titanium monoaluminide (TiAl) (space group P6̄m2)
functional: LDA
lowest q = 0 optical phonon frequency ν_opt (minus sign if imaginary): 187.4 1/cm

SnGe₃Te₄ (space group Cmmm)
functional: PBE
cell volume per atom: 28.5 Å³/atom